First-principles data

| Compound | Space group | System | Theory | Remark | Result |
|---|---|---|---|---|---|
| WMo$_{2}$ | Fmmm | (100) surface plane, 4.7 Å film | PBEsol | - | electronic density of states near the Fermi level (within about 0.2 eV) 1.493 states/eV per atom |
| HfMoC | P3m1 | (11-20) surface, 7.8 Å film | RPBE | - | electronic density of states near the Fermi level (within about 0.2 eV) 0.777 states/eV per atom |
| Nb$_{3}$CN$_{2}$ | Immm | - | PBE | - | electronic density of states near the Fermi level (within about 0.2 eV) 0.422 states/eV per atom |
| hcp Fe | - | (0001) surface plane, 7.7 Å film | PBEsol | doubtful | electronic density of states near the Fermi level (within about 0.2 eV) 1.661 states/eV per atom |
| NiAg$_{3}$ | Pm$\bar{3}$m | (111) surface plane, 4.5 Å film | PBEsol | doubtful | electronic density of states near the Fermi level (within about 0.2 eV) 0.672 states/eV per atom |
| TaC | F-43m | (110) surface, 10.2 Å film | LDA | - | electronic density of states near the Fermi level (within about 0.2 eV) 0.428 states/eV per atom |
| Ti | Fm-3m | (001) surface, 8.2 Å film | PBE | - | electronic density of states near the Fermi level (within about 0.2 eV) 1.695 states/eV per atom |
| CdO | Fm$\bar{3}$m | (001) surface plane, 9.6 Å film | PBEsol | - | electronic density of states near the Fermi level (within about 0.2 eV) 0.070 states/eV per atom |
| MoReS$_{4}$ | Pm | 2D sheet, 2 layers | rev-vdW-DF2 | - | electronic density of states near the Fermi level (within about 0.2 eV) 0.504 states/eV per atom |
| Cu | - | slab cut parallel to the (001) plane, about 11 Å thick, with Pd for the outermost Cu | WC | - | electronic density of states near the Fermi level (within about 0.2 eV) 0.531 states/eV per atom |
| rock-salt HfN | Fm-3m | - | PBEsol | - | electronic density of states near the Fermi level (within about 0.2 eV) 0.304 states/eV per atom; mean Fermi velocity ⟨v$_{F}$⟩ 11.02 10⁵ m/s |
| Ru$_{3}$Ga | I4/mmm | (100) surface plane, 5.6 Å film | PBEsol | - | electronic density of states near the Fermi level (within about 0.2 eV) 1.537 states/eV per atom |
| WGeSi | I4mm | (110) surface plane, 6.9 Å film | PBEsol | - | electronic density of states near the Fermi level (within about 0.2 eV) 0.624 states/eV per atom |
| W3Mo | R-3m | - | PBEsol | - | electronic density of states near the Fermi level (within about 0.2 eV) 0.498 states/eV per atom; mean Fermi velocity ⟨v$_{F}$⟩ 7.559 10⁵ m/s |
| fcc Li | - | (001) surface plane, 19.4 Å film | WC | - | electronic density of states near the Fermi level (within about 0.2 eV) 0.490 states/eV per atom |
| GeSe2 | P-3m1 | - | rev-vdW-DF2 | - | electronic density of states near the Fermi level (within about 0.2 eV) 0.316 states/eV per atom; mean Fermi velocity ⟨v$_{F}$⟩ 3.299 10⁵ m/s |
| HfNiSi4 | R-3m | (11-20) surface, 3.7 Å film | optB88-vdW | - | electronic density of states near the Fermi level (within about 0.2 eV) 0.488 states/eV per atom |
| ordered In$_{0.5}$Ga$_{0.5}$Bi | P4$_{2}$/nmc | (001) surface plane, 14.8 Å film | PBE | doubtful | electronic density of states near the Fermi level (within about 0.2 eV) 0.359 states/eV per atom |
| face-centered cubic Pd | - | (001) surface plane, 5.9 Å film | rVV10 | - | electronic density of states near the Fermi level (within about 0.2 eV) 2.236 states/eV per atom |
| TiSi | Cmmm | (100) surface, 9.0 Å film | LDA | - | electronic density of states near the Fermi level (within about 0.2 eV) 0.788 states/eV per atom |
| Hf$_{2}$ZrCN | R3m | (11$\bar{2}$0) surface plane, 4.9 Å film | r2SCAN | - | electronic density of states near the Fermi level (within about 0.2 eV) 0.818 states/eV per atom |
| TiMoN$_{2}$ | P$\bar{6}$m2 | - | PBEsol | - | electronic density of states near the Fermi level (within about 0.2 eV) 0.344 states/eV per atom; mean Fermi velocity ⟨v$_{F}$⟩ 2.078 10⁵ m/s; Hill shear modulus 227.5 GPa; E$_{Hill}$ 555.4 GPa; C$_{11}$ 614.4 GPa; C$_{12}$ 204.5 GPa |
| NbWS$_{3}$Se | C2/m | 2D sheet, 1 layer | vdW-DF-C09 | - | electronic density of states near the Fermi level (within about 0.2 eV) 0.569 states/eV per atom |
| LiGeSi | R3m | (11$\bar{2}$0) surface plane, 9.7 Å film | PBE | - | electronic density of states near the Fermi level (within about 0.2 eV) 0.298 states/eV per atom |